Simulation summary

Formula, Space group, System, Functional, Remark, γ_surf [J m-2]
Sc3Se2S2, C2/m, (001) surface, r²SCAN, -, 0.5
MgAl2Te4, I-4, (101) surface, r²SCAN+rVV10, may be polar, 0.5
NaO6Pb2Re (100) surface, "Pa-3, #205", -, r²SCAN, perhaps lowered by a distortion, 0.4
monoclinic O3W (100) surface, "P21/c, #14", -, r²SCAN+U, -, 0.9
LaPd (111) surface, "Pm-3m, #221", -, r²SCAN, -, 0.9
Ca2Cl2O (211) surface, "Ibam, #72", -, r²SCAN, -, 0.5
W-phase MgYZn2 (111) surface, -, -, r²SCAN, -, 1.3
PtSeSn (2-1-13) surface, "R3, #146", -, r²SCAN+rVV10, may be polar, 1.4
F6NNbO (211) surface, "I213, #199", -, r²SCAN+rVV10, perhaps lowered by a distortion, 0.2
BCSc (10-13) surface, "P63/mmc, #194", -, r²SCAN, -, 2.2
RuTcY (101) surface, "Imma, #74", -, r²SCAN, -, 1.8
BaBi2Mg4Sn (0001) surface, "R-3m, #166", -, r²SCAN, -, 0.5
HgPt2Te3 (0001) surface, "P-3m1, #164", -, r²SCAN+rVV10, -, 0.4
Al2C3N6 (10-10) surface, "R-3c, #167", -, r²SCAN, -, 0.7
Ag3Au2Rb (20-21) surface, "P6/mmm, #191", -, r²SCAN, -, 0.6
ZnMnS2, P-4m2, (001) surface, r²SCAN, -, 0.7
Tc2VW (311) surface, "Fm-3m, #225", -, r²SCAN, -, 3.3
I2Tl (101) surface, "P21/c, #14", -, r²SCAN+rVV10, -, 0.2
LaNaPb2Se5Sn (010) surface, "Cm, #8", -, r²SCAN, -, 0.2
O5V2 (001) surface, "P4, #75", -, r²SCAN+rVV10, may be polar, 0.3
CsCuMgTe3 (130) surface, "Cmcm, #63", -, r²SCAN+rVV10, perhaps lowered by a distortion, 0.3
CuAuAs2Te2, Cc, (110) surface, r²SCAN, may be polar, 0.3
SnTe (11-23) surface, "P63mc, #186", -, r²SCAN+rVV10, -, 0.4
AlAs2GaSi2 (11-20) surface, "P3m1, #156", -, r²SCAN+rVV10, -, 1.2
Rb2S4ScY (01-12) surface, "R-3m, #166", -, r²SCAN, -, 0.5
LaMg5Sb9Se9S11, Cm, (001) surface, r²SCAN, -, 0.1
Ba2HgF6, P-3m1, (11-21) surface, r²SCAN, perhaps lowered by a distortion, 0.4
Sb2Sr4Te (100) surface, "I-42d, #122", -, r²SCAN+rVV10, may be polar, 0.9
Be2Cs4GeSnTe8 (011) surface, "F222, #22", -, r²SCAN+rVV10, -, 0.2
AlOSc3 (111) surface, "Pm-3m, #221", -, r²SCAN+rVV10, -, 1.6
Zr2CoNiGeSb, I212121, "(102) surface, no spin", r²SCAN, -, 2.0
TiSi39C40, Cm, (100) surface, r²SCAN, may be polar, 3.3